1. reaction Ru(chd)(CO)3* + O* → Ru(chd)(CO)2* + CO2* on Ru(0001), chd: 1,3-cyclohexadiene: harmonic transition-state theory on RPBE//rev-vdW-DF2 (remark: only an estimate, as no saddle converged) log10 of the forward rate constant in site⁻¹ s⁻¹ at 200 °C and unit coverages -1.2, log10 of the forward rate constant in site⁻¹ s⁻¹ at 300 °C and unit coverages 1.6, log10 of the forward rate constant in site⁻¹ s⁻¹ at 400 °C and unit coverages 3.6, log10 k<sub>b</sub> (s⁻¹ per site, unit coverages) at 300 °C 7.2
2. the reaction CH3NH* → CH3N* + H* on Si/Ti-terminated C54-TiSi2(131) (axes a < b < c): harmonic transition-state theory on RPBE//rev-vdW-DF2 log10 k<sub>fwd</sub> (s⁻¹) at 200 °C 2.3, log10 k<sub>fwd</sub> (s⁻¹) at 300 °C 4.2, log10 k<sub>fwd</sub> (s⁻¹) at 400 °C 5.6, log10 k<sub>b</sub> (s⁻¹ per site, unit coverages) at 300 °C 0.3
3. SiH<sub>3</sub>Br(a) → SiH<sub>3</sub>(a) + Br(a) on the Mo(111) facet: harmonic transition-state theory on RPBE//rev-vdW-DF2 (remark: it probably has a faster way to split; no saddle was found on the path) log10 k<sub>fwd</sub> (s⁻¹) at 200 °C 13.0, log10 k<sub>fwd</sub> (s⁻¹) at 300 °C 13.1, log10 k<sub>fwd</sub> (s⁻¹) at 400 °C 13.1, log10 k<sub>b</sub> (s⁻¹ per site, unit coverages) at 300 °C -4.2, log10 of the reactive sticking probability at 300 °C 0.0
4. reaction RhO(EtCp)* → Rh(EtCp)* + O* on Rh(211): harmonic transition-state theory on optB88-vdW//rev-vdW-DF2 (remark: the same calculation in rev-vdW-DF2 missed its lab check on barriers; a bond is so stretched that an adsorbate may be little more than its pieces; the barrier may be far too high, as the path may not begin at the reactant's lowest pose) log10 k<sub>fwd</sub> (s⁻¹) at 200 °C 7.5, log10 k<sub>fwd</sub> (s⁻¹) at 300 °C 8.4, log10 k<sub>fwd</sub> (s⁻¹) at 400 °C 9.1
5. reaction Ir(hfac)(CO)2* + O* → Ir(CF3C(O)CC(CF3)O)(CO)2* + OH* on Ir(111), hfac: hexafluoroacetylacetonate: harmonic transition-state theory on r2SCAN+rVV10//rev-vdW-DF2 (remark: the same calculation in rev-vdW-DF2 missed its lab check on barriers) log10 of the forward rate constant in site⁻¹ s⁻¹ at 200 °C and unit coverages -3.0, log10 of the forward rate constant in site⁻¹ s⁻¹ at 300 °C and unit coverages -0.1, log10 of the forward rate constant in site⁻¹ s⁻¹ at 400 °C and unit coverages 1.9, log10 k<sub>b</sub> (s⁻¹ per site, unit coverages) at 300 °C 0.6